First-principles data

Ti2CoAl8 (P4/mmm)
functional: EAM (force field)
Hill shear modulus: 21.54 GPa
modulus of elasticity (Hill average): 58.38 GPa
elastic constant C11: 89.74 GPa
elastic constant C12: 58.28 GPa
elastic constant C13: 56.44 GPa
elastic constant C33: 83.13 GPa

Sr2CsO6I (#148)
functional: PBEsol
Hill shear modulus: 25.84 GPa
modulus of elasticity (Hill average): 66.95 GPa
elastic constant C11: 110.2 GPa
elastic constant C12: 50.85 GPa
elastic constant C13: 21.75 GPa

Cd3ZnSTe3 (R3m)
functional: PBEsol
Hill shear modulus: 16.39 GPa
modulus of elasticity (Hill average): 44.05 GPa
elastic constant C11: 72.60 GPa
elastic constant C12: 34.65 GPa
elastic constant C13: 32.23 GPa

ZnCd2CaTe4 (#160)
functional: PET-MAD-S 1.6 (machine-learned potential)
remark: doubtful: the cell is unstable against strain in DFT
Hill shear modulus: 7.73 GPa
modulus of elasticity (Hill average): 21.63 GPa
elastic constant C11: 51.41 GPa
elastic constant C12: 26.78 GPa
elastic constant C13: 25.41 GPa
elastic constant C33: 64.16 GPa

Ti3Hf2N4 (#164)
functional: SevenNet-0 (machine-learned potential)
Hill shear modulus: 80.98 GPa
modulus of elasticity (Hill average): 212.8 GPa
elastic constant C11: 321.6 GPa
elastic constant C12: 127.0 GPa
elastic constant C13: 132.6 GPa
elastic constant C33: 286.7 GPa

Cd4Zn2STe5 (P3m1)
functional: Stillinger-Weber (force field)
Hill shear modulus: 21.51 GPa
modulus of elasticity (Hill average): 56.32 GPa
elastic constant C11: 80.57 GPa
elastic constant C12: 36.19 GPa
elastic constant C13: 31.38 GPa
elastic constant C33: 83.29 GPa

Zn3HgS2Se2 (#156)
functional: PET-OMAD-S (machine-learned potential)
Hill shear modulus: 24.60 GPa
modulus of elasticity (Hill average): 65.41 GPa
elastic constant C11: 95.96 GPa
elastic constant C12: 49.14 GPa
elastic constant C13: 41.56 GPa
elastic constant C33: 119.1 GPa

K2Li2SSe (P4mm)
functional: PBEsol
Hill shear modulus: 17.71 GPa
modulus of elasticity (Hill average): 43.94 GPa
elastic constant C11: 57.20 GPa
elastic constant C12: 10.96 GPa
elastic constant C13: 18.77 GPa

Zr3MoW2Si3 (Amm2)
functional: PET-OMat-S (machine-learned potential)
Hill shear modulus: 93.25 GPa
modulus of elasticity (Hill average): 238.2 GPa
νH: 0.277
longitudinal acoustic velocity (polycrystalline average): 5.810 km/s
transverse acoustic velocity vT in polycrystalline form: 3.225 km/s
θD^el: 416.7 K

Fe2Na2OSe2 (#139)
functional: CHGNet 0.3.0 (machine-learned potential)
Hill shear modulus: 11.46 GPa
modulus of elasticity (Hill average): 31.98 GPa
elastic constant C11: 90.07 GPa
elastic constant C12: 62.71 GPa
elastic constant C13: 29.96 GPa
elastic constant C33: 59.17 GPa

Be2Si2Bi3Sb (#5)
functional: PBEsol
Hill shear modulus: 34.08 GPa
modulus of elasticity (Hill average): 84.48 GPa
largest normal-mode wavenumber at the simulation cell's Brillouin-zone center: 488.0 cm-1
enthalpy of mixing ΔH_mix from the I-42d end members BeSiSb2 and BeSiBi2: 0.893 meV/atom
νH: 0.239
longitudinal acoustic velocity (polycrystalline average): 3.896 km/s

Zr4C2SbS (#187)
functional: PBEsol
Hill shear modulus: 84.51 GPa
modulus of elasticity (Hill average): 215.9 GPa
elastic constant C11: 241.1 GPa
elastic constant C12: 121.7 GPa
elastic constant C13: 113.4 GPa
elastic constant C33: 277.4 GPa

LaY3P4 (Pm-3m)
functional: PBEsol
Hill shear modulus: 56.83 GPa
modulus of elasticity (Hill average): 139.8 GPa
largest normal-mode wavenumber at the simulation cell's Brillouin-zone center: 290.8 cm-1
enthalpy of mixing ΔH_mix from the Fm-3m end members LaP and YP: 37.86 meV/atom
νH: 0.230
longitudinal acoustic velocity (polycrystalline average): 5.848 km/s

Mn3WMo2Nb3Ta3 (#44)
functional: MACE-MPA-0 (machine-learned potential)
Hill shear modulus: 91.43 GPa
modulus of elasticity (Hill average): 245.4 GPa
largest normal-mode wavenumber at the simulation cell's Brillouin-zone center: 234.1 cm-1
enthalpy of mixing ΔH_mix from the F-43m end members TaNbMoMn and TaNbWMn: 1.709 meV/atom
νH: 0.342
longitudinal acoustic velocity (polycrystalline average): 5.651 km/s

WPtSrO6 (#149)
functional: PET-OMat-S (machine-learned potential)
Hill shear modulus: 37.33 GPa
modulus of elasticity (Hill average): 98.83 GPa
elastic constant C11: 179.3 GPa
elastic constant C12: 89.21 GPa
elastic constant C13: 62.96 GPa
elastic constant C33: 101.7 GPa

Mg2Sb2O7 (#12)
functional: MACE-MPA-0 (machine-learned potential)
Hill shear modulus: 36.06 GPa
modulus of elasticity (Hill average): 94.60 GPa
νH: 0.312
longitudinal acoustic velocity (polycrystalline average): 5.527 km/s
transverse acoustic velocity vT in polycrystalline form: 2.891 km/s
θD^el: 398.2 K